r2SCAN run on Si5 Sn1 (P3m1), with the lattice vectors of GeSi5 finished: mean density of states in a window of roughly ±0.2 eV centred on EF = 0.059 states/eV per atom, Hill-averaged shear modulus GH = 55.47 GPa, aggregate Young's modulus Y (VRH) = 143.6 GPa, second-order elastic constant C11 = 193.4 GPa, second-order elastic constant C12 = 82.36 GPa, second-order elastic constant C13 = 68.44 GPa
PBEsol run on As1 Mn2 (P4/nmm), spin-unpolarized finished: mean density of states in a window of roughly ±0.2 eV centred on EF = 1.113 states/eV per atom, total energy relative to the ferromagnetically initialized calculation = 69.42 meV per Mn atom
PBE run on Ge1 Nb1 Ta1 (P3m1) finished: mean density of states in a window of roughly ±0.2 eV centred on EF = 0.531 states/eV per atom, mean Fermi velocity ⟨vF⟩ = 4.136 10⁵ m/s, Hill-averaged shear modulus GH = 34.26 GPa, aggregate Young's modulus Y (VRH) = 95.76 GPa, second-order elastic constant C11 = 192.7 GPa, second-order elastic constant C12 = 120.0 GPa
PBEsol run on Ca1 Sn1 (Cmcm) finished: mean density of states in a window of roughly ±0.2 eV centred on EF = 0.497 states/eV per atom, mean Fermi velocity ⟨vF⟩ = 4.345 10⁵ m/s
RPBE run on La2Rh2In (P4/mbm), on the lattice of La2Rh2Cd finished: mean density of states in a window of roughly ±0.2 eV centred on EF = 0.612 states/eV per atom
LAK run on WAu (Pm-3m) finished: mean density of states in a window of roughly ±0.2 eV centred on EF = 1.179 states/eV per atom, mean Fermi velocity ⟨vF⟩ = 3.777 10⁵ m/s
PBE run on As1 Ga1 In1 Sb1 (R3m) finished: mean density of states in a window of roughly ±0.2 eV centred on EF = 0.116 states/eV per atom
LAK run on delta-HfN, -3% strain applied along the [001] axis finished: mean density of states in a window of roughly ±0.2 eV centred on EF = 0.286 states/eV per atom, mean Fermi velocity ⟨vF⟩ = 11.20 10⁵ m/s, strain energy per atom = 19.18 meV per atom, uniaxial tensile stress (negative in compression) = -18.15 GPa
PBE+D3(BJ) run on As1 Cl1 Ta1 (R3m), +2.4% [1-100]/[0001] shear strain finished: mean density of states in a window of roughly ±0.2 eV centred on EF = 0.520 states/eV per atom, mean Fermi velocity ⟨vF⟩ = 3.735 10⁵ m/s, strain energy per atom = 0.478 meV per atom, shear component of the stress tensor = 0.341 GPa
r2SCAN run on Ba1 O3 Ta1 (Pm-3m), -1% equibiaxial strain in (001) finished: mean density of states in a window of roughly ±0.2 eV centred on EF = 0.226 states/eV per atom
PBEsol run on B2 TiRu (Pm-3m), +3.6% biaxial strain in the (111) plane finished: mean density of states in a window of roughly ±0.2 eV centred on EF = 0.275 states/eV per atom, mean Fermi velocity ⟨vF⟩ = 6.300 10⁵ m/s, strain energy per atom = 38.00 meV per atom, average in-plane stress (σxx + σyy)/2 (tensile > 0) = 11.67 GPa
PBE run on Ag1 Ir3 Pt1 (R3m), with the lattice vectors of PtAgCu3 finished: mean density of states in a window of roughly ±0.2 eV centred on EF = 0.985 states/eV per atom
PW91 run on fcc Na finished: mean density of states in a window of roughly ±0.2 eV centred on EF = 0.443 states/eV per atom, mean Fermi velocity ⟨vF⟩ = 11.06 10⁵ m/s, intraband plasma frequency ωp (isotropic average) = 6.127 eV, direction-averaged ρλ = 14.03 10⁻¹⁶ Ω m², energy relative to bcc = 3.77 meV per atom; vs lab value: Na (Im-3m): plasma energy 5.91 eV (from optical plasma edge, core polarisation neglected)
r2SCAN run on B2 HfPd finished: mean density of states in a window of roughly ±0.2 eV centred on EF = 0.848 states/eV per atom, mean Fermi velocity ⟨vF⟩ = 5.752 10⁵ m/s
LDA run on 1T-PtSe2, at p = 2 GPa finished: mean density of states in a window of roughly ±0.2 eV centred on EF = 0.252 states/eV per atom, mean Fermi velocity ⟨vF⟩ = 4.984 10⁵ m/s
PBEsol run on C1 Ge3 (P-3m1) finished: mean density of states in a window of roughly ±0.2 eV centred on EF = 0.286 states/eV per atom
LDA run on S1 Sn2 Te3 (P3m1) finished: mean density of states in a window of roughly ±0.2 eV centred on EF = 0.543 states/eV per atom
PBEsol run on AlCu (R-3m), +2.4% uniaxial strain along [0001] finished: mean density of states in a window of roughly ±0.2 eV centred on EF = 0.304 states/eV per atom, mean Fermi velocity ⟨vF⟩ = 9.363 10⁵ m/s, strain energy per atom = 5.232 meV per atom, uniaxial tensile stress (negative in compression) = 5.354 GPa
rev-vdW-DF2 run on Pt2 Se3 Te1 (P3m1) finished: mean density of states in a window of roughly ±0.2 eV centred on EF = 0.553 states/eV per atom
LDA run on Pb1 Zr1 (Pnma) finished: mean density of states in a window of roughly ±0.2 eV centred on EF = 0.342 states/eV per atom
optB88-vdW run on Cu4SbAs (P4mm) finished: mean density of states in a window of roughly ±0.2 eV centred on EF = 0.348 states/eV per atom
revPBE+D3(BJ)+SOC run on B2 LuAu (Pm-3m) finished: mean density of states in a window of roughly ±0.2 eV centred on EF = 0.495 states/eV per atom, mean Fermi velocity ⟨vF⟩ = 6.763 10⁵ m/s
PBEsol run on Al1 Co1 Ni1 Ti1 (P4mm) finished: mean density of states in a window of roughly ±0.2 eV centred on EF = 0.847 states/eV per atom, mean Fermi velocity ⟨vF⟩ = 2.623 10⁵ m/s, spin polarization P close to the Fermi level = 3.91 %, maximum local spin moment = 0.618 μB
LDA run on WVS2Se2 (P3m1), at 1.5 GPa finished: mean density of states in a window of roughly ±0.2 eV centred on EF = 0.370 states/eV per atom, spin polarization P close to the Fermi level = -27.44 %, maximum local spin moment = 0.632 μB
GFN1-xTB (tight binding) run on SnSi4Ge5 (R3m), -2.25% biaxial strain in the (0001) plane, other dimensions held finished: mean density of states in a window of roughly ±0.2 eV centred on EF = 0.080 states/eV per atom, strain energy per atom = 14.02 meV per atom, average in-plane stress (σxx + σyy)/2 (tensile > 0) = -4.278 GPa
WC run on Cu4 Ni1 (C2/m), -1.5% equibiaxial strain in (001) finished: mean density of states in a window of roughly ±0.2 eV centred on EF = 0.442 states/eV per atom, strain energy per atom = 3.538 meV per atom, average in-plane stress (σxx + σyy)/2 (tensile > 0) = -3.849 GPa
vdW-DF2 run on Nb1 Se1 Ta1 Te3 (P3m1) finished: mean density of states in a window of roughly ±0.2 eV centred on EF = 1.143 states/eV per atom
PBE run on Co2 Fe2 Ni1 Pt1 (P4mm), -1.2% equibiaxial strain in (001) finished: mean density of states in a window of roughly ±0.2 eV centred on EF = 0.769 states/eV per atom, spin polarization P close to the Fermi level = -58.35 %, maximum local spin moment = 2.811 μB, strain energy per atom = 2.015 meV per atom, average in-plane stress (σxx + σyy)/2 (tensile > 0) = -1.802 GPa
PBEsol run on Au1 Pd3 Sn4 (C2/m), with the lattice vectors of AuCu3Sn4 finished: mean density of states in a window of roughly ±0.2 eV centred on EF = 0.368 states/eV per atom
WC run on Cd1 Hg1 S1 Te1 (P4/mmm) finished: mean density of states in a window of roughly ±0.2 eV centred on EF = 0.296 states/eV per atom, mean Fermi velocity ⟨vF⟩ = 7.139 10⁵ m/s
PBEsol run on Ba2Si3Ge (Imm2), +3% uniaxial strain along [010] finished: mean density of states in a window of roughly ±0.2 eV centred on EF = 0.324 states/eV per atom, strain energy per atom = 3.868 meV per atom, uniaxial tensile stress (negative in compression) = 1.696 GPa
optB86b-vdW run on calcite-type VBO3, spin-unpolarized finished: mean density of states in a window of roughly ±0.2 eV centred on EF = 1.440 states/eV per atom